RPBE//r²SCAN+rVV10 gives the reaction Be (adatom) + Al (top layer) → Be (top layer) + Al (adatom) (incorporation of an adatom) on clean AlN(11-20) (1.07 nm² cell) (remark: not checked against measurements) an energy of incorporation, negative when favorable of -0.65 eV.

RPBE//r²SCAN+rVV10 predicts that the reaction Sn (adatom) + Si (top layer) → Sn (top layer) + Si (adatom) (incorporation of an adatom) on clean Si(001)-2×1 at an in-plane strain of −1.5% (2.29 nm² supercell) (remark: not checked against measurements) has an energy of incorporation, negative when favorable of 0.28 eV.

RPBE//r²SCAN+rVV10 gives the reaction As (adatom) + Sb (top layer) → As (top layer) + Sb (adatom) (incorporation of an adatom) on clean Si(001)-2×1 terminated by a monolayer of Sb (2.36 nm² supercell) (remark: not checked against measurements) an energy of incorporation, negative when favorable of -0.49 eV.